Calculations on monoclinic lithium tungsten oxide (Li4WO5) [Cc, No. 9] with r2SCAN+U, harmonic yield a minimum Γ-point optical phonon frequency using r2SCAN with a Hubbard U correction (imaginary modes negative) of 78 1/cm, a max. phonon frequency at q = 0 (r2SCAN+U, without NAC) of 845 1/cm, a lowest vibrational frequency among modes that double the unit cell (r2SCAN with Hubbard U, negative for an unstable mode) of 48 1/cm, a wavenumber of the largest imaginary mode at the r²SCAN+U level (written as negative, 0 if absent) of 0 1/cm, an upper limit of the r²SCAN+U phonon spectrum of 861 1/cm and a mean phonon wavenumber at the r²SCAN+U level of 396 1/cm.

With harmonic phonons (r2SCAN+U, with PBE+U's Born charges), we obtain for K2NaFeF6 [Fm-3m] a minimum Γ-point optical phonon frequency using r2SCAN with a Hubbard U correction (imaginary modes negative) of -38 1/cm, a max. phonon frequency at q = 0 (r2SCAN+U, without NAC) of 549 1/cm, a lowest vibrational frequency among modes that double the unit cell (r2SCAN with Hubbard U, negative for an unstable mode) of -32 1/cm, a wavenumber of the largest imaginary mode at the r²SCAN+U level (written as negative, 0 if absent) of -38 1/cm and an upper limit of the r²SCAN+U phonon spectrum of 566 1/cm.

With r2SCAN+U, harmonic, we obtain for triclinic lithium nickel iron oxide (Li4Ni3FeO8) [P-1, No. 2] a minimum Γ-point optical phonon frequency using r2SCAN with a Hubbard U correction (imaginary modes negative) of 153 1/cm, a max. phonon frequency at q = 0 (r2SCAN+U, without NAC) of 594 1/cm, a lowest vibrational frequency among modes that double the unit cell (r2SCAN with Hubbard U, negative for an unstable mode) of 84 1/cm, a wavenumber of the largest imaginary mode at the r²SCAN+U level (written as negative, 0 if absent) of 0 1/cm, an upper limit of the r²SCAN+U phonon spectrum of 639 1/cm and a mean phonon wavenumber at the r²SCAN+U level of 372 1/cm.

With harmonic phonons (r2SCAN+U, with PBEsol+U's Born charges), we obtain for trigonal F4Li5O2V [P-3m1, No. 164] a minimum Γ-point optical phonon frequency using r2SCAN with a Hubbard U correction (imaginary modes negative) of 82 1/cm, a max. phonon frequency at q = 0 (r2SCAN+U, without NAC) of 690 1/cm, a lowest vibrational frequency among modes that double the unit cell (r2SCAN with Hubbard U, negative for an unstable mode) of 42 1/cm, a wavenumber of the largest imaginary mode at the r²SCAN+U level (written as negative, 0 if absent) of 0 1/cm, an upper limit of the r²SCAN+U phonon spectrum of 707 1/cm and a mean phonon wavenumber at the r²SCAN+U level of 343 1/cm.